{"compound": "Hf2Sn", "space_group": "I4/mmm", "system": "on the lattice of Ti2Sn", "method": "PBEsol", "ρ(300 K) [μΩ·cm]": 28.3}
{"compound": "Nb2CdC", "space_group": "No. 194", "method": "PBEsol", "ρ(300 K) [μΩ·cm]": 43.5}
{"compound": "Hf2C", "space_group": "R-3m", "method": "PBEsol", "ρ(300 K) [μΩ·cm]": 23.6}
{"compound": "Y2ScAg3", "space_group": "No. 123", "method": "PBEsol", "ρ(300 K) [μΩ·cm]": 21.8}
{"compound": "HfTaNbIr", "space_group": "No. 216", "method": "r2SCAN", "ρ(300 K) [μΩ·cm]": 23.4}
{"compound": "ordered Al0.25Ga0.75Y", "space_group": "No. 123", "method": "PBEsol", "ρ(300 K) [μΩ·cm]": 21.5}
{"compound": "Hf3NbC2N2", "space_group": "No. 187", "system": "with the lattice vectors of Hf3ZrC2N2", "method": "r2SCAN", "ρ(300 K) [μΩ·cm]": 38.3}
{"compound": "CaAg4Zn2", "space_group": "No. 139", "method": "r2SCAN", "ρ(300 K) [μΩ·cm]": 12.0}